Computed values

crystal & case & theory & Hirshfeld charge of the silver atom [e] & Hirshfeld charge on the trimethylphosphine ligand [e] \\
\hline
gaseous Ag(PMe3)⁺ & singlet, cation of: (trimethylphosphine)silver & ωB97X-D3(BJ) & 0.50 & 0.50 \\